First-principles data

[GGA-PBEsol] Li₂ThGeSeS₃ [Pm, #6] (remark: doubtful: the cell and its end members may not have kept one structure): ΔH_mix relative to Li₂ThGeSe₄ (P2/m) and Li₂ThGeS₄ (P2/m) = 12.51 meV atom⁻¹